DFT results

rhombohedral CaSi(BO3)2 (R-3, no. 148) was studied in HSE, where its calculated band gap equals 7.9 eV.
Within DD-r2SCANH, rhombohedral (SF6)(F2) (R-3, no. 148) is found to have a calculated band gap of 13.0 eV.
trigonal Zr16ZnAl3C13S7 (P3m1, no. 156) (non-spin-polarized) was studied in r²SCAN, where its formation energy equals -1.1 eV per atom.
Within HSE, monoclinic Na3Ba4AgTe3SeF4 (Cm, no. 8) is found to have a calculated band gap of 3.1 eV.
Within r2SCAN+U, Ti15SiO32 (I-4m2) is found to have a formation energy of -3.3 eV per atom.
α-quartz-type FePO4 (P3121, no. 152) was studied in r²SCAN, where its density equals 3.01 g/cm³, its energy above competing phases equals 10 meV/atom and its cohesive energy equals 5.34 eV/atom. In the lab, it shows a density of 3.02 g/cm³ (α, trigonal).
Bi2O3 (P21212) was studied in r2SCANh, where its magnetic moment equals 0.0 μB per atom.
triclinic LiInSiTeSe3 (P1, no. 1) was studied in derived from HSE06, and from the study of doping limits (r2SCAN+rVV10, against HSE06's band edges), where its span between the two doping limits equals 0.73 eV.